Calculated properties

*HCO → *CO + *H on the Co/Si-terminated CoSi2(110) facet by rev-vdW-DF2 (remark: this method missed its lab check; the saddle is mainly another motion than the bond's breaking) -> reaction barrier measured from the adsorbed reactant 0.72 eV
SiH2Cl* decomposition to SiH2* + Cl* on the Si termination of C49-TiSi2(021) in the a < c < b cell setting by rev-vdW-DF2 (remark: this method missed its lab check) -> reaction barrier measured from the adsorbed reactant 0.57 eV
the reaction CH2CC* → CHCC* + H* on Ru(10-15) by optB88-vdW//rev-vdW-DF2 (remark: the same calculation in rev-vdW-DF2 missed its lab check) -> reaction barrier measured from the adsorbed reactant 0.94 eV
dissociation step *SiF2CH3 → *CH3 + *SiF2 on the (111) facet of Ir by rev-vdW-DF2 (remark: this method missed its lab check) -> reaction barrier measured from the adsorbed reactant 0.40 eV
the reaction W(CH3)3* → W(CH3)2* + CH3* on Si-terminated tetragonal WSi2(112) by optB88-vdW//rev-vdW-DF2 (remark: the same calculation in rev-vdW-DF2 missed its lab check; the saddle has no imaginary mode on a rigid slab; further bonds break past the saddle) -> reaction barrier measured from the adsorbed reactant 0.31 eV
CH3NCH2* dissociation to CH3NCH* + H* on Si-terminated IrSi(011) (cell axes ordered b < a < c) by optB88-vdW//rev-vdW-DF2 (remark: the same calculation in rev-vdW-DF2 missed its lab check) -> reaction barrier measured from the adsorbed reactant 0.39 eV, apparent activation barrier, referenced to the gas-phase reactant -1.25 eV
the reaction Mo(CO)6* → Mo(CO)5* + CO* on Si-terminated tetragonal MoSi2(112) precovered with 2.4 Cl per nm², 1.65 nm² cell by RPBE//rev-vdW-DF2 (remark: the reactant is unbound in this method, so this means little) -> reaction barrier measured from the adsorbed reactant 1.68 eV
dissociation of AlH(N(CH3)3)* into Al(N(CH3)3)* and H* on Al/Ni-terminated NiAl(110) by optB88-vdW//rev-vdW-DF2 (remark: the same calculation in rev-vdW-DF2 missed its lab check) -> reaction barrier measured from the adsorbed reactant 0.31 eV
reaction cyclo[C(CF3)CHC(CF3)OSiO]* → SiOC(CF3)(CHC(CF3)(O))* on Rh(111) by optB88-vdW//rev-vdW-DF2 (remark: the same calculation in rev-vdW-DF2 missed its lab check) -> reaction barrier measured from the adsorbed reactant 0.30 eV
surface step CHNH(ads) → CNH(ads) + H(ads) on CsCl-structured RuSi(110) with mixed Ru/Si termination by RPBE//rev-vdW-DF2 -> reaction barrier measured from the adsorbed reactant 0.99 eV
*CH3CO → *CH3C + *O on the Al/Rh-terminated RhAl(110) facet by RPBE//rev-vdW-DF2 -> reaction barrier measured from the adsorbed reactant 1.38 eV
dissociation step *NH2NH → *NH2 + *NH on the (110) facet of Mo by rev-vdW-DF2 (remark: this method missed its lab check) -> reaction barrier measured from the adsorbed reactant 0.45 eV
the reaction Ta(N(CH3)2)3(NH3)* → Ta(N(CH3)2)2(NH3)* + N(CH3)2* on N-terminated ε-TaN(10-11) by optB88-vdW//rev-vdW-DF2 (remark: the same calculation in rev-vdW-DF2 missed its lab check) -> reaction barrier measured from the adsorbed reactant 0.42 eV
*CH2CHCC → *CHCHCC + *H on the Al/Co-terminated CoAl(110) facet by r2SCAN+rVV10//rev-vdW-DF2 (remark: the same calculation in rev-vdW-DF2 missed its lab check; the slab's lower magnetic state isn't used) -> reaction barrier measured from the adsorbed reactant 0.18 eV
*SiH2I → *SiHI + *H on the Ni/Si-terminated NiSi(111) facet by rev-vdW-DF2 (remark: this method missed its lab check) -> reaction barrier measured from the adsorbed reactant 0.46 eV
SiHI2* -> SiI2* + H* on RhSi(011) with the MnP structure, Si-terminated, in the b < a < c setting by RPBE//rev-vdW-DF2 -> reaction barrier measured from the adsorbed reactant 0.34 eV
reaction Si(CH3)3(N(CH3)2)* → Si(CH3)2(N(CH3)2)* + CH3* on W(110) by RPBE//rev-vdW-DF2 (remark: the reactant is unbound in this method, so this means little) -> reaction barrier measured from the adsorbed reactant 0.89 eV
the reaction BH2OC(CH3)(CHC(CH3)(O))* → BHOC(CH3)(CHC(CH3)(O))* + H* on Cu(111) by rev-vdW-DF2 (remark: this method missed its lab check) -> reaction barrier measured from the adsorbed reactant 0.59 eV, apparent activation barrier, referenced to the gas-phase reactant 0.46 eV
splitting of surface-bound SiN into adsorbed nitrogen and silicon atoms on Al/Sc-terminated Al3Sc(111) by rev-vdW-DF2 (remark: this method missed its lab check) -> reaction barrier measured from the adsorbed reactant 0.86 eV
reaction Co(CH3CH(CH2)NC(CH3)NCH(CH3)CH3)* → Co* + CH3CH(CH2)NC(CH3)NCH(CH3)CH3* on Co/Si-terminated CoSi(100) by rev-vdW-DF2 (remark: this method missed its lab check; DFT didn't follow the whole path) -> reaction barrier measured from the adsorbed reactant 1.02 eV
reaction TaCp(CO)4* → TaCp(CO)3* + CO* on Al-terminated Al3Ta(110) precovered with 17.2 Al per nm², 1.86 nm² surface supercell by RPBE//rev-vdW-DF2 (remark: the reactant is unbound in this method, so this means little) -> reaction barrier measured from the adsorbed reactant 0.45 eV
CH3CH(CH3)NC(CH3)(O)NCH(CH3)CH3* dissociation to CH3CH(CH3)NC(CH3)(O)NC(CH3)CH3* + H* at the (0001) surface of cobalt by r2SCAN+rVV10//rev-vdW-DF2 (remark: the same calculation in rev-vdW-DF2 missed its lab check) -> reaction barrier measured from the adsorbed reactant 0.48 eV
the reaction HCl* → Cl* + H* on Ni-terminated δ-Ni2Si(100) (axes b < a < c) by rev-vdW-DF2 (remark: this method missed its lab check; the saddle is mainly another motion than the bond's breaking) -> reaction barrier measured from the adsorbed reactant 0.05 eV, apparent activation barrier, referenced to the gas-phase reactant -0.43 eV
the reaction CHCC* → CH* + C2* on Al-terminated RuAl(100) by r2SCAN+rVV10//rev-vdW-DF2 (remark: the same calculation in rev-vdW-DF2 missed its lab check) -> reaction barrier measured from the adsorbed reactant 1.86 eV